First-principles data

| Crystal | Space group | Theory | Result |
|---|---|---|---|
| LaRuGa<sub>3</sub> | Pm-3m | r²SCAN | La 5d orbital occupancy per atom 2.3; occupied La 5d band centre relative to E<sub>F</sub> -2.63 eV; La 4f orbital occupancy per atom 0.2; occupied La 4f band centre relative to E<sub>F</sub> -1.83 eV; Ru 4d orbital occupancy per atom 7.5; occupied Ru 4d band centre relative to E<sub>F</sub> -3.34 eV |
| CaCuCmO<sub>3</sub>Cl | P4/nmm | r2SCAN+U | O 2p orbital occupancy per atom 5.0; occupied O 2p band centre relative to the VBM -3.07 eV; Cl 3p orbital occupancy per atom 5.7; occupied Cl 3p band centre relative to the VBM -3.62 eV |
| K2Pb3(CO3)3F2 | P63/mmc | r2SCAN+rVV10 | K 3p orbital occupancy per atom 6.0; occupied K 3p band centre relative to the VBM -11.76 eV; Pb 6s orbital occupancy per atom 1.9; occupied Pb 6s band centre relative to the VBM -5.20 eV; Pb 6p orbital occupancy per atom 0.9; occupied Pb 6p band centre relative to the VBM -3.62 eV |
| Pb6Bi2Se2S7 | R-3m | r2SCAN+rVV10 | Pb 6s orbital occupancy per atom 1.9; occupied Pb 6s band centre relative to the VBM -7.35 eV; Pb 6p orbital occupancy per atom 1.5; Bi 6s orbital occupancy per atom 2.0; occupied Bi 6s band centre relative to the VBM -10.58 eV; Bi 6p orbital occupancy per atom 2.3 |